Simulation summary

O vacancy with added 2 F near the interface of SiO$_2$ on 4H-SiC(11$\bar{2}$0), at a depth of 0.6 Å in amorphous SiO$_2$ from interface 1 | HSE06 (remark: one site in one model; not checked against measurements) | total binding energy with respect to 2 isolated F atoms (positive = stable), with the charge state held at 0 8.95 eV | binding energy (positive if bound) relative to 2 free F atoms (Fermi level at the VBM of 4H-SiC) 8.81 eV | binding energy (positive if bound) relative to 2 free F atoms (Fermi level at mid-gap of 4H-SiC) 8.95 eV | binding energy (positive if bound) relative to 2 free F atoms (Fermi level at the CBM of 4H-SiC) 8.95 eV